Computed values

According to r2SCAN, La6Ir3Sn (space group P21/m) has a La–Ir nearest-neighbor distance of 2.81 Å and a La–Sn nearest-neighbor distance of 3.31 Å. At the r2SCAN+rVV10 level, Ba₂OS (space group #62) shows a Ba–O nearest-neighbor distance of 2.50 Å and a Ba–S nearest-neighbor distance of 3.02 Å. At the r2SCAN level, Mn₂PuSe₄ (space group #63) shows a Mn–Se nearest-neighbor distance of 2.56 Å and a Pu–Se nearest-neighbor distance of 2.89 Å. According to r2SCAN, SrCa2Mg2 (space group P21/m) has a Ca–Mg nearest-neighbor distance of 3.42 Å and a Sr–Mg nearest-neighbor distance of 3.58 Å. According to r2SCAN, TiVMo (space group #156) has a V–Mo nearest-neighbor distance of 2.62 Å and a Ti–Mo nearest-neighbor distance of 2.66 Å. According to r2SCAN, Y₃Pt₄Al₇ (space group #12) has a Pt–Al nearest-neighbor distance of 2.52 Å and an Y–Pt nearest-neighbor distance of 2.98 Å. At the r2SCAN+rVV10 level, C₉H₄ClNO₄ (space group #14) shows a C–H nearest-neighbor distance of 1.08 Å, a C–O nearest-neighbor distance of 1.21 Å, an O–N nearest-neighbor distance of 1.22 Å, a nearest-neighbour spacing d(C–C) of 1.36 Å and a C–Cl nearest-neighbor distance of 1.71 Å. According to r2SCAN, PaMnFeP₂ (space group #119) has a Fe–P nearest-neighbor distance of 2.21 Å, a Mn–P nearest-neighbor distance of 2.21 Å and a Pa–P nearest-neighbor distance of 3.02 Å. At the r2SCAN level, HfNbMn4 (space group F-43m) shows a nearest-neighbour spacing d(Mn–Mn) of 2.54 Å, a Hf–Mn nearest-neighbor distance of 2.98 Å and a Nb–Mn nearest-neighbor distance of 2.98 Å. According to r2SCAN, Sr₂Rh₃Ir₂B₄ (space group #69) has an Ir–B nearest-neighbor distance of 2.12 Å, a Rh–B nearest-neighbor distance of 2.20 Å and a Sr–B nearest-neighbor distance of 3.05 Å. At the r2SCAN+rVV10 level, C₄H₄O₄Br₂ (space group #15) shows a H–O nearest-neighbor distance of 1.01 Å, a C–H nearest-neighbor distance of 1.09 Å, a C–O nearest-neighbor distance of 1.23 Å and a C–Br nearest-neighbor distance of 1.97 Å. According to r2SCAN, MgRuB₂ (space group #62) has a nearest-neighbour spacing d(B–B) of 1.74 Å, a Ru–B nearest-neighbor distance of 2.12 Å and a Mg–B nearest-neighbor distance of 2.45 Å. At the r2SCAN level, La₅Ni₂ (space group #15) shows a La–Ni nearest-neighbor distance of 2.78 Å. At the r2SCAN level, HfNiPd (space group #107) shows a Hf–Ni nearest-neighbor distance of 2.66 Å and a Ni–Pd nearest-neighbor distance of 2.76 Å. At the r2SCAN+U level, TlYCu₂F₈ (space group #97) shows a Cu–F nearest-neighbor distance of 1.89 Å, an Y–F nearest-neighbor distance of 2.28 Å and a Tl–F nearest-neighbor distance of 2.76 Å. At the r2SCAN+U level, Ba₃Ti₂NbO₉ (space group #164) shows a Ti–O nearest-neighbor distance of 1.99 Å, a Nb–O nearest-neighbor distance of 2.02 Å and a Ba–O nearest-neighbor distance of 2.84 Å.